In4Se3S (space group No. 160); LDA; atomic volume: 27.4 Å³/atom
Co2ZnSn (space group No. 225), (110)-plane biaxial strain: +2.4%; HSE06 (remark: doubtful); strain-induced change in total energy: 7.130 meV/atom; mean in-plane stress (negative in compression): 2.602 GPa
Li3AgGe2O6 (space group No. 4); HSE06; theoretical band gap: 2.97 eV
Nb4ZnAlC2 (space group No. 187); PBEsol; bulk elastic modulus: 176 GPa
Hf2N2S (space group No. 71); PBEsol; atomic volume: 16.4 Å³/atom
InGa2BSb3P (space group No. 8), +2% biaxial strain in (010), no Poisson relaxation; r2SCAN; mean nearest-neighbour (NN) spacing: 2.396 Å; minimum first-shell coordination distance d_min of In: 2.581 Å; maximum first-shell In–neighbour separation r_max: 2.778 Å
Ra2YMoO6 (space group No. 225), (001)-plane biaxial strain: +1.5%; HSE06; electronic DOS in a window of about ±0.2 eV centered on the Fermi energy: 0.337 states/eV per atom; strain-induced change in total energy: 6.285 meV/atom; mean in-plane stress (negative in compression): 4.136 GPa
MgZn2Te3 (space group Cmc21); r2SCAN; lowest zone-center optical phonon frequency (negative if imaginary): 36.53 cm-1; directionally averaged lattice thermal conductivity κ_L at 300 K: 9.547 W/m-K; Tr(κ_L)/3 at 300 K with zero isotopic mass variance: 9.843 W/m-K
GeSnS3Te (space group P3m1), -0.5% biaxial strain in the (0001) plane; rev-vdW-DF2; electronic DOS in a window of about ±0.2 eV centered on the Fermi energy: 0.427 states/eV per atom; strain-induced change in total energy: 0.371 meV/atom; mean in-plane stress (negative in compression): -0.453 GPa
vulcanite CuTe (space group Pmmn), +1.5% biaxial strain in the (001) plane; rVV10; strain-induced change in total energy: 2.260 meV/atom; mean in-plane stress (negative in compression): 0.925 GPa
Zn (space group R-3m); PBEsol; ρ(300 K): 7.7 uOhm cm; vs lab value: Zn (P63/mmc): resistivity = 6 μΩ cm (approximate value)
CdTlCl (space group No. 129); r2SCAN; a: 4.351 Å; c: 9.409 Å; ρ: 6.568 g/cm^3; mean nearest-neighbour (NN) spacing: 3.028 Å; average distance between Cd and its 4 nearest neighbours: 3.076 Å
CuAlSTe (space group No. 9), (001)-plane biaxial strain: +3%; PBEsol (remark: doubtful); ε_∞ (isotropic average): 8.880; n_∞ (orientational average): 2.980
Ra2LaMoO6 (space group Fm-3m), -0.5% biaxial strain in the (001) plane; PBEsol; atomic volume: 16.0 Å³/atom
CsAgBr2 (space group R-3m); LDA; theoretical band gap: 1.99 eV
CsAg2RhCl6 (space group No. 148); revTPSS (remark: doubtful: it includes the strain energy of another functional's geometry); enthalpy of formation: -0.81 eV/atom
Ca3Mg (space group No. 221); PET-OMat-S (machine-learned potential); atomic volume: 36.2 Å³/atom
KYF4 (space group P4/mmm); TASK (remark: doubtful); hole eff. mass (directional harmonic avg.): 2.643 m₀
Y6Pd2LiZn3 (space group No. 107); MACE-MPA-0 (machine-learned potential); lowest zone-center optical phonon frequency (negative if imaginary): 54.85 cm-1
Co4Pt (space group No. 87); PBEsol+DMFT; long-time d-shell moment in the paramagnet (maximum over sites): 0.987 μB; largest instantaneous d-shell moment m_inst: 1.699 μB; quasiparticle mass enhancement 1/Z: 2.608
BaYPd2P2 (space group No. 164); r2SCAN; ρ: 6.453 g/cm^3; mean nearest-neighbour (NN) spacing: 2.681 Å; a: 4.185 Å; c: 8.500 Å; average Y-site bond length (12 nearest neighbors): 3.049 Å
VMoC2 (space group No. 160); PBEsol; elastic modulus C13: 221.3 GPa; elastic modulus C33: 669.3 GPa; elastic modulus C44: 220.4 GPa; Drude ħω_p (rms average over x, y and z): 4.454 eV; free-carrier plasma energy in the ab plane: 4.088 eV; intraband plasma energy for polarisation parallel to the c axis: 5.108 eV
TaNbWMo (space group No. 99); PBEsol (remark: without LO-TO splitting); highest-frequency Γ mode without LO–TO splitting: 261 cm-1
Fe6Al3VSi2 (space group No. 65); r2SCAN; electronic DOS in a window of about ±0.4 eV centered on the Fermi energy: 0.697 states/eV per atom
CsMg4PAs2 (space group No. 123), external pressure of 4.5 GPa; vdW-DF3-opt1; lowest zone-center optical phonon frequency (negative if imaginary): 72.41 cm-1
HfZrO4 (space group No. 31); r2SCAN; bulk elastic modulus: 249 GPa
LaPt2ZnSi2 (space group No. 164); r2SCAN; ρ: 9.920 g/cm^3; mean nearest-neighbour (NN) spacing: 2.614 Å; a: 4.207 Å; c: 7.105 Å; average Zn-site bond length (12 nearest neighbors): 2.771 Å
Sc2AlN3 (space group Pmmm); LDA (remark: doubtful: the gap is so narrow that the bands may be inverted); conduction-band effective mass: 0.15 m₀
MgZn4STe4 (space group No. 82); PBEsol; theoretical direct gap E_g,dir: 1.445 eV
W3MoS3Se5 (space group P3m1), at 1.5 GPa; HSE06+D3(BJ) (remark: without LO-TO splitting); highest-frequency Γ mode without LO–TO splitting: 449 cm-1
NbCu (space group No. 123); HISS; lowest zone-center optical phonon frequency (negative if imaginary): 187.6 cm-1
LaAlTa2O8 (space group Cmmm); r2SCAN; enthalpy of formation: -3.21 eV/atom